MgSiSb₂ in I4̄2d, No. 122 by r2SCAN meta-GGA (remark: without LO-TO splitting) => top optical phonon 339 cm-1